Simulation summary

When an ordered monolayer of the thiol C11H24OS (R-SH → RS* + ½ H2, R = 11-hydroxyundecyl) on clean Cu(111) (3.64 × 10¹⁴ molecules/cm², 1 per cell) is calculated with rev-vdW-DF2 (remark: not checked against measurements; without the metal adatoms that real thiolates bind), the reaction energy per molecule (from the uncoated surface and the gas, negative if favourable) is -2.10 eV and the reaction energy per area (from the uncoated surface and the gas, negative if favourable) is -7.6 eV/nm². When an ordered monolayer of the carboxylic acid C13H10O2 (R-COOH → RCOO* + H*, R = biphenyl-4-yl, H* on a surface anion) on anatase-type TiO₂ with a clean exposed (101) plane (5.17 × 10¹⁴ molecules/cm², 2 per cell) is calculated with r2SCAN+rVV10 on rev-vdW-DF2 geometries (remark: not checked against measurements; protons moved, so the layer isn't quite the equation's product), the reaction energy per molecule (from the uncoated surface and the gas, negative if favourable) is -1.65 eV.